First-principles data

O vacancy in a stack of orthorhombic Hf0.5Zr0.5O2 between TiN(111) electrodes, in orthorhombic Hf₀.₅Zr₀.₅O₂, 4.4 Å from the outermost electrode plane at interface 1, site coordinated by 2 Hf and 1 Zr, 6.3×10¹³ cm⁻² | HSE06 (remark: one site in one model; includes a false magnetism of the electrode) | shortest distance between Hf atoms across the vacancy: 3.13 Å